We ran BLYP+D3 on Cd₃Zn₃SSe₅ [Cm] and found that its harmonic mean of the directional hole effective masses is 0.270 m0.